Compound  System  Theory  Remark  Distance from central Rh to ligand Br [Å]  Angle between two Rh–Br bonds [deg]
gaseous RhBr3⁻  quartet, anion of: rhodium tribromide  ωB97X-D3(BJ)  a ground state's spin is unsure  2.464  120